First-principles data

We ran HSE06 on rhombohedral Al5BiP3Sb [R3m] ([1-100], [0001] shear strain component = +1.8%) (remark: doubtful) and found that its calculated band gap is 0.3 eV.

When Cd6SSeTe4 [P3m1] is calculated with PBEsol, the calculated band gap is 0.2 eV.